Simulation summary

Task: estimate the DFT-PBEsol result for HfSiC<sub>2</sub> (P6<sub>3</sub>mc).
Answer: B<sub>0</sub> 174 GPa